Calculated properties

With PBE+D3(BJ), we obtain for trigonal Mg3SiGe2N6 (P31c) a hole mass (harmonic mean over directions) of 0.873 m_e.

Calculations on trigonal MgCdZnS3 (P3m1) with PBEsol yield a hole mass (harmonic mean over directions) of 0.441 m_e, a shear modulus (Hill average) of 20.83 GPa, a Young's modulus (Hill average) of 56.40 GPa, an elastic constant C11 of 96.71 GPa and an elastic constant C12 of 47.57 GPa.

Calculations on orthorhombic Na2GeO3 (Cmc2_1) (at 5 GPa) with PBEsol yield a hole mass (harmonic mean over directions) of 3.047 m_e.

Calculations on monoclinic Cs3Bi7Se12 (Cm) (-1% uniaxial strain along [100]) with PBE yield a hole mass (harmonic mean over directions) of 0.305 m_e.

With LDA, we obtain for orthorhombic Ge2SSe (Pmn2_1) (-1.5% biaxial strain in the (010) plane) a hole mass (harmonic mean over directions) of 0.247 m_e.

Calculations on tetragonal Sc2AsPO8 (I-4m2) with PBEsol yield a hole mass (harmonic mean over directions) of 3.052 m_e.

With PBEsol, we obtain for tetragonal Ge2SiN4 (I-42d) (+2% biaxial strain in the (001) plane, other dimensions held) (remark: doubtful) a hole mass (harmonic mean over directions) of 1.484 m_e.

Calculations on CuInPI (I212121) (+4.5% shear strain between [010] and [001]) with PBE (remark: doubtful: the gap is so narrow that the bands may be inverted) yield a hole mass (harmonic mean over directions) of 0.159 m_e.